Computed values

r2SCAN run on Ag4P2S7 in C2/c finished: root-mean-square displacement of Ag along one axis at 298 K = 0.186 Å, root-mean-square displacement of P along one axis at 298 K = 0.107 Å, root-mean-square displacement of S along one axis at 298 K = 0.127 Å
r²SCAN+rVV10 run on AsTeY in Pnma finished: root-mean-square displacement of Y along one axis at 298 K = 0.079 Å, root-mean-square displacement of As along one axis at 298 K = 0.083 Å, root-mean-square displacement of Te along one axis at 298 K = 0.080 Å
r²SCAN+U run on AgC2FeO6 in R-3 finished: root-mean-square displacement of Ag along one axis at 298 K = 0.109 Å, root-mean-square displacement of Fe along one axis at 298 K = 0.081 Å, root-mean-square displacement of C along one axis at 298 K = 0.083 Å, root-mean-square displacement of O along one axis at 298 K = 0.099 Å
r2SCAN run on O19Ru4Sr7 in C2/m finished: root-mean-square displacement of Sr along one axis at 298 K = 0.090 Å, root-mean-square displacement of Ru along one axis at 298 K = 0.064 Å, root-mean-square displacement of O along one axis at 298 K = 0.105 Å